Y-doped wurtzite GaN with Y on 8.33% of cation sites, (0001) layer biaxially strained by -2%, one quasi-random Ga44Y4N48 structure, one polar domain; LDA (remark: the same calculation in r2SCAN+rVV10 missed its lab check); d33,f along the film normal 2.17 pm/V
aqueous Ge-O scission with H3PO4 as the etching species (Ge(OH)3-OSiH3 cluster for SiGe oxide), associative pathway, 3 additional explicit waters, etchant concentration 1 mol/L; LC-ωPBE-D3(BJ)/SMD//B3LYP-D4 (remark: this method missed its lab check; the change with temperature is unreliable); base-10 logarithm of the per-bond Eyring rate in s⁻¹ at 80 °C and an etchant concentration of 1 mol L⁻¹ 5.0; base-10 logarithm of the per-bond Eyring rate in s⁻¹ at 160 °C and an etchant concentration of 1 mol L⁻¹ 4.3
scandium-doped tetragonal HfO2 (P42/nmc), 6.25% of cation sites, with O vacancies on 1.56% (compensating) plus 3.12% (uncompensated) of O sites, cell and ions relaxed to zero stress, single Hf30Sc2O61 SQS cell; r2SCAN+rVV10 (remark: this method missed its lab check; the tetragonal cell is distorted, and is tetragonal only on average); mean static relative permittivity at constant strain 26.7; lowest principal clamped static permittivity ε^S 20.0; intermediate principal clamped static permittivity ε^S 27.3; greatest principal value of the static relative permittivity tensor at zero strain change 32.9
vacant O site near the boundary between non-crystalline HfO2 and non-crystalline InGa3Zn2O8, at a depth of 6.3 Å in amorphous InGa3Zn2O8 from interface 1; HISS (remark: one site in one model; a metastable level in HSE06; the same calculation in HSE06 missed its lab check); ε(+1/0) − E_VBM, a-InGa3Zn2O8 1.70 eV